Computed values

Compound & Space group & Functional & Remark & Energy of formation [eV per atom] \\
\hline
LiCNS & R3m & RPA@r²SCAN & - & -0.5 \\
WMoRhAg & Pmmm & DFT-LDA & - & 0.3 \\
Ti$_2$RhAl$_5$ & Cmmm & rev-vdW-DF2 & - & -0.6 \\
Sc$_2$HfN$_3$ & P$\bar{3}$m1 & HSE & doubtful: it includes the strain energy of another functional's geometry & -2.0 \\